γ-Ca$_{2}$GeO$_{4}$ was studied in DFT-r2SCAN, where its STH binding energy equals 0.78 eV and its self-trapped hole (STH) level above E$_{v}$ equals 2.04 eV. CaAuSb (space group F$\bar{4}$3m) (elements: metals) was studied in DFT-r2SCAN, where its minimum swap energy ΔE$_{swap}$ over pairs of unlike atoms equals 3.59 eV. Within DFT-r2SCAN, V$_{2}$TeO$_{7}$ (space group P2$_{1}$2$_{1}$2$_{1}$) is found to have a self-trapped hole (STH) level above E$_{v}$ of 2.25 eV and a STH binding energy of 1.02 eV. W$_{2}$MoAu$_{2}$Si$_{5}$ (space group Pmmn) was studied in DFT-r2SCAN, where its formation energy from the elements equals -0.26 eV/atom. Within DFT-HSE06, Ni$_{2}$V$_{2}$O$_{7}$ (space group C2/m) is found to have a computed E$_{g}$ of 3.18 eV. Within DFT (LDA), BiPd₆Pa (space group P4/mmm) is found to have a rigidity modulus of 46 GPa and a Young's modulus (Y) of 126 GPa. Within r²SCAN+rVV10, KTa$_{3}$O$_{8}$ (space group Cmcm) is found to have a total magnetic moment per atom of 0.00 Bohr magnetons per atom. a (107)-oriented Hf$_{9}$Pd$_{4}$Au surface (space group P4/mmm) was studied in DFT-r2SCAN, where its surface energy σ equals 1.72 J/m². Al$_{2}$Te$_{5}$ (space group C2/m) was studied in r²SCAN+rVV10, where its volume per atom equals 32.5 Å³/atom. a (110)-oriented Fe$_{2}$PtSi surface (space group F$\bar{4}$3m) was studied in DFT-r2SCAN, where its surface energy σ equals 1.61 J/m². Tb$_{3}$Pd$_{3}$Ga$_{8}$ (space group Imm2) was studied in DFT-r2SCAN (remark: 4f levels left out), where its computed E$_{g}$ equals 0.00 eV. Within DFT-HSE06, SrAgAs (space group P63/mmc) is found to have a computed E$_{g}$ of 0.36 eV. HfTa$_{9}$O$_{25}$ (space group P$\bar{1}$) was studied in DFT-r2SCAN, where its volume per atom equals 12.2 Å³/atom. Within r²SCAN+U, Zn$_{3}$V$_{5}$O$_{15}$ (space group P$\bar{1}$) (remark: the magnetic order is undecided) is found to have a maximum on-site magnetic moment of 0.70 μB, a μ$_{0M}$ of 0.04 T and an energy by which FM order is favored over the best competing order of 0.0 meV per magnetic atom. Within r²SCAN, against HSE06's band edges, interstitial H in Ba2LaZr3AsO8 (space group P4/nmm) is found to have a position of the defect's donor level below E$_{CBM}$ of 0.85 eV, an E$_{A}$ − E$_{V}$ of 1.11 eV, an energy separation between the deepest defect level and the nearest band edge of 0.85 eV and a formation energy of interstitial H⁺ with the Fermi level at the valence band maximum of 0.28 eV. Within DFT-r2SCAN, CaCoGe$_{3}$ (space group Pm$\bar{3}$n) is found to have a volume per atom of 17.0 Å³/atom. HgPt$_{35}$S$_{36}$ (space group Pmmm) was studied in r²SCANh, where its total magnetic moment per atom equals 0.00 Bohr magnetons per atom. Within HSE06, as a correction to r²SCAN+rVV10, a (11$\bar{2}$0)-oriented Cs$_{2}$S surface (space group P6$_{3}$/mmc) (atoms: as cut) is found to have an E$_{vac}$ − E$_{VBM}$ (HSE06) of 4.29 eV and an EA (HSE06) of 1.28 eV. NaLa$_{2}$SbO$_{6}$ (space group P2$_{1}$/c) was studied in r²SCAN+U, where its density equals 6.21 g cm⁻³ and its decomposition energy (negative if stable) equals -17 meV atom⁻¹. Within r²SCAN+rVV10, a neutral missing O atom in Sn(NO$_{3}$)$_{4}$ (space group P2$_{1}$/c) is found to have a vacancy-induced change in total magnetic moment of 0.00 μB. Within DFT-r2SCAN, a (10$\bar{1}$1)-oriented WP surface (space group P$\bar{6}$m2) (remark: on the W side of (10−11), next to W) is found to have a r²SCAN barrier height ΔE‡ for dissociating adsorbed H$_{2}$O of 0.70 eV, a H$_{2}$O dissociation TS energy (r2SCAN) of -0.13 eV and a r²SCAN co-adsorption energy of adjacent H$_{2}$O fragments of -2.24 eV. KNaCaY$_{2}$ZrSb$_{2}$TeBr$_{2}$ (space group P4/nmm) was studied in DFT (LDA), where its volume per atom equals 27.4 Å³/atom. Within DFT-r2SCAN, TiTa$_{2}$N$_{3}$ (space group P6$_{3}$/mmc) is found to have a volume per atom of 10.3 Å³/atom. a (010)-oriented CdZn$_{2}$Te$_{3}$ surface (space group Cc) was studied in the study of adsorption in HSE06+D4 (starting from r²SCAN+rVV10's structures), where its ΔE$_{ads}$(CO) at the HSE06-D4 level equals -0.33 eV. TlAs (space group P4/nmm) was studied in r²SCAN+rVV10, where its density equals 9.27 g cm⁻³, its decomposition energy (negative if stable) equals 279 meV atom⁻¹, its atomisation energy per atom equals 2.45 eV/atom and its electronic density of states at the Fermi level N(E$_{F}$) equals 0.32 per eV per atom. Mg$_{3}$ZnSc$_{8}$Se$_{16}$ (space group P2/m) was studied in r²SCAN+rVV10, where its total magnetic moment per atom equals 0.00 Bohr magnetons per atom. Within r²SCAN+rVV10, MgBeTe$_{2}$ (space group P4$_{1}$2$_{1}$2) is found to have a volume per atom of 28.5 Å³/atom. Within GW (G₀W₀@HSE06), CsAgHfTe$_{3}$ (space group Cmcm) (start: HSE06) is found to have a computed E$_{g}$ of 0.63 eV. NaAlGeO$_{4}$ (space group I$\bar{4}$) was studied in DFT-HSE06, where its formation energy from the elements equals -2.31 eV/atom. Within DFT-r2SCAN, Gd2Si2O7 (space group P21/c) (remark: the magnetic order is undecided) is found to have a maximum on-site magnetic moment of 6.88 μB, a μ$_{0M}$ of 0.00 T and an energy by which FM order is favored over the best competing order of -1 meV per magnetic atom. Within DFT-r2SCAN, Fe3Co4Ge (space group P4/mmm) is found to have a density of 8.56 g cm⁻³, a decomposition energy (negative if stable) of 6 meV atom⁻¹, an atomisation energy per atom of 4.80 eV/atom and an electronic density of states at the Fermi level N(E$_{F}$) of 0.24 per eV per atom. Zr36CoAu17C18 (space group Amm2) was studied in DFT-r2SCAN, where its volume per atom equals 16.9 Å³/atom.